RbY$_2$TlS$_4$ (space group P$\bar{6}$m2) was studied in r2SCAN, where its computed band gap equals 2.40 eV. Within HSE06, a substitutional Hf impurity at the Zr site (Hf$_\text{Zr}$) in Zr$_4$CoAg (space group P4/mcc) (1 in 16) is found to have a substitution energy of 0.01 eV. The (0001) facet of Mg$_4$In$_3$ (space group P6$_3$/m) (5.3 Å film) was studied in HISS, where its computed band gap equals 0.00 eV. Within MACE-MPA-0+D3(BJ) (machine-learned potential), a neutral S-on-Sb antisite (S$_\text{Sb}$) (site 2 of 4) in ordered Sb$_2$S$_{0.5}$Se$_{1.5}$Te (space group Cm) (30-atom cell, from the pure elements) is found to have a defect formation energy of 1.28 eV.